[r2SCAN meta-GGA] UBi2O6 in P-3m1, +3% biaxial strain in the (0001) plane (remark: without LO-TO splitting): highest optical phonon frequency at Γ = 650 cm^-1
[EAM (force field)] MgTi2Pt9 in P4/mmm (remark: without LO-TO splitting): highest optical phonon frequency at Γ = 364 cm^-1
[MACE-MPA-0 (machine-learned potential)] KAg2AsO4 in I222 (remark: without LO-TO splitting): highest optical phonon frequency at Γ = 714 cm^-1
[HSE06+D3] C6H6N2O2 in Pna21, at 2 gigapascals (remark: without LO-TO splitting): highest optical phonon frequency at Γ = 3490 cm^-1
[PET-MAD-S 1.6 (machine-learned potential)] ZnInAsS in R3m (remark: without LO-TO splitting): highest optical phonon frequency at Γ = 280 cm^-1
[DFT (PBEsol)] BaAuZn2Ga in I4mm (remark: without LO-TO splitting): highest optical phonon frequency at Γ = 181 cm^-1
[EAM (force field)] Al3Mo5 in Imm2 (remark: doubtful: it relaxed to a cell whose proportions differ from the given one's by over 8%; without LO-TO splitting): highest optical phonon frequency at Γ = 306 cm^-1
[PET-MAD-S 1.6 (machine-learned potential)] ordered Cs0.5Rb0.5ZnBi in P4mm (remark: without LO-TO splitting): highest optical phonon frequency at Γ = 151 cm^-1
[HSE06 hybrid DFT] CoRh4 in I4/m (remark: without LO-TO splitting): highest optical phonon frequency at Γ = 241 cm^-1
[DFT (PBEsol)] Cu6BiSn in P-6m2 (remark: without LO-TO splitting): highest optical phonon frequency at Γ = 212 cm^-1
[WC] Nb2TaAl in P4/mmm (remark: without LO-TO splitting): highest optical phonon frequency at Γ = 304 cm^-1
[SevenNet-l3i5 (machine-learned potential)] NaLi2WF6 in R-3 (remark: without LO-TO splitting): highest optical phonon frequency at Γ = 487 cm^-1
[HISS] PuSi in Fm-3m (remark: not the ground state; doubtful; without LO-TO splitting): highest optical phonon frequency at Γ = 250 cm^-1
[PET-OMat-S (machine-learned potential)] CuSnSiP3 in Cm (remark: without LO-TO splitting): highest optical phonon frequency at Γ = 466 cm^-1
[SevenNet-l3i5 (machine-learned potential)] Co3Ni8 in C2/m (remark: without LO-TO splitting): highest optical phonon frequency at Γ = 306 cm^-1
[PET-OMAD-S (machine-learned potential)] Ta3Nb2Al6 in Cmmm (remark: without LO-TO splitting): highest optical phonon frequency at Γ = 442 cm^-1
[PET-OMat-S (machine-learned potential)] Nb5As in Cmmm (remark: without LO-TO splitting): highest optical phonon frequency at Γ = 246 cm^-1
[SevenNet-0 (machine-learned potential)] YCdAl4 in F-43m (remark: without LO-TO splitting): highest optical phonon frequency at Γ = 336 cm^-1
[DFT (PBEsol)] ScAgS2 in P3m1 (remark: without LO-TO splitting): highest optical phonon frequency at Γ = 355 cm^-1
[HSE06+D3(BJ)] C4H5N3O2 in P1, at 1.5 gigapascals (remark: without LO-TO splitting): highest optical phonon frequency at Γ = 3274 cm^-1
[MACE-MPA-0 (machine-learned potential)] Co2PdGeSi2 in P4/mmm (remark: doubtful: it relaxed to a cell whose proportions differ from the given one's by over 8%; without LO-TO splitting): highest optical phonon frequency at Γ = 302 cm^-1
[DFT (PBEsol)] MoCu2 in I4/mmm (remark: without LO-TO splitting): highest optical phonon frequency at Γ = 235 cm^-1
[PET-OMat-S (machine-learned potential)] La3AuGa5 in P-62m (remark: without LO-TO splitting): highest optical phonon frequency at Γ = 156 cm^-1
[MACE-MPA-0 (machine-learned potential)] ordered Mg0.6Cd0.2Zn0.2Se0.2Te0.8 in Cm (remark: without LO-TO splitting): highest optical phonon frequency at Γ = 262 cm^-1